DFT results

When Cu2HfO3 [C2] is calculated with r2SCAN, the heat of formation is -2.08 eV atom⁻¹.

When tetragonal CrSi [I41md] is calculated with r2SCAN, the heat of formation is 0.07 eV atom⁻¹. Measurements on CrSi (P213) find a formation enthalpy of -60.4 kJ/mol (298 K).

We ran r2SCAN on orthorhombic Cd2HgPt3 [Cmcm] (spin-unpolarized) and found that its heat of formation is -0.25 eV atom⁻¹.

We ran HSE06 on triclinic PbNaCs4NS3 [P-1] and found that its heat of formation is -0.86 eV atom⁻¹.

We ran r2SCAN on orthorhombic MgLa2O4 [Pnma] and found that its heat of formation is -3.29 eV atom⁻¹.

We ran r2SCAN on monoclinic AgNaSiF6 [C2/m] and found that its heat of formation is -2.91 eV atom⁻¹.

When orthorhombic VMgSrF6 [Cccm] is calculated with r²SCAN+U, the heat of formation is -3.65 eV atom⁻¹.

We ran r²SCAN+U on Li2CuFeRh4O9 [R3m] and found that its heat of formation is -1.28 eV atom⁻¹.

We ran HSE06 on tetragonal MnS [I4/m] and found that its heat of formation is -1.14 eV atom⁻¹. In experiments on MnS (α, Fm-3m), the formation enthalpy is -51.2 kcal/mol (298 K).

We ran r²SCAN+rVV10 on tetragonal Sn2O [P4/nmm] and found that its heat of formation is -0.78 eV atom⁻¹.

When orthorhombic Cu2La2O5 [Pnma] is calculated with r²SCAN+U, the heat of formation is -2.42 eV atom⁻¹.

When hexagonal Co4Fe3Lu2B3 [P6/mmm] is calculated with r2SCAN, the heat of formation is -0.33 eV atom⁻¹.

When Ti2V3S6 [R-3] is calculated with r2SCAN, the heat of formation is -1.44 eV atom⁻¹.

When triclinic TaSrSO7 [P-1] is calculated with r2SCAN, the heat of formation is -2.48 eV atom⁻¹.

When Ti3MoN5 [P2/m] is calculated with r2SCAN, the heat of formation is -1.44 eV atom⁻¹.

We ran r2SCAN on orthorhombic ordered Sc0.75Ga0.25N [Cmmm] and found that its heat of formation is -1.63 eV atom⁻¹.